First-principles data

crystal	space group	method	enthalpy of formation [eV atom⁻¹]
La2Rh2In	Immm	r²SCAN	-0.77
monoclinic Rb2NaMnO4	P21/m	r2SCAN+U	-1.82
monoclinic Mg8Ag2Au	C2/m	r²SCAN	-0.21
hexagonal Ti7Bi2	P-62m	r²SCAN	-0.08
cubic Mg2Hg2OF6	Fd-3m	r²SCAN	-2.65
hexagonal K2PdO3	P63/mcm	r²SCAN	-1.14
La2Rh3PtSi4	P-4m2	r²SCAN	-1.08
Mg18Al11	Cm	r²SCAN	-0.01
trigonal RbSrNpCl6	P-31c	r2SCAN+rVV10	-2.54
orthorhombic Y3Al3Ge2	Cmcm	r²SCAN	-0.65
hexagonal La2Pd7Al12	P-6	r²SCAN	-0.81
hexagonal Ba3V2Se3S4	P63	r2SCAN+rVV10	-1.76